Calculated properties

compound  space group  system  theory  result
SnMo2O8  P2/c, #13  -  HSE06  lattice thermal conductivity along the most conductive direction at room temperature from the Boltzmann transport equation with HSE06 7.18 W/m-K
perovskite caesium calcium fluoride  -  temperature: 300  HSE06  lattice thermal conductivity along the most conductive direction at room temperature from the Boltzmann transport equation with HSE06 2.79 W/m-K; orientation-averaged phonon thermal conductivity at room temperature excluding phonon-isotope scattering (BTE with the HSE06 hybrid functional) 2.80 W/m-K; relative weight of the four-phonon channel in the scattering of phonons that carry heat, from HSE06-based Boltzmann transport at room temperature 19.8 %; phonon MFP at 50% of cumulative κ_L at room temperature from the HSE06 Boltzmann transport equation 4.2 nm; lattice thermal conductivity along the a axis at room temperature from the Boltzmann transport equation with HSE06 2.79 W/m-K; HSE06 phonon thermal conductivity in the b direction at room temperature from Boltzmann transport theory 2.79 W/m-K
Cs2Pd3S4  Fmmm, #69  temperature: 300  HSE06  lattice thermal conductivity along the most conductive direction at room temperature from the Boltzmann transport equation with HSE06 4.22 W/m-K; orientation-averaged phonon thermal conductivity at room temperature excluding phonon-isotope scattering (BTE with the HSE06 hybrid functional) 2.88 W/m-K; relative weight of the four-phonon channel in the scattering of phonons that carry heat, from HSE06-based Boltzmann transport at room temperature 19.9 %; phonon MFP at 50% of cumulative κ_L at room temperature from the HSE06 Boltzmann transport equation 14.8 nm; lattice thermal conductivity along the a axis at room temperature from the Boltzmann transport equation with HSE06 4.22 W/m-K; HSE06 phonon thermal conductivity in the b direction at room temperature from Boltzmann transport theory 3.62 W/m-K
Hf3Ni3Sb4  I-43d, #220  -  HSE06  lattice thermal conductivity along the most conductive direction at room temperature from the Boltzmann transport equation with HSE06 3.30 W/m-K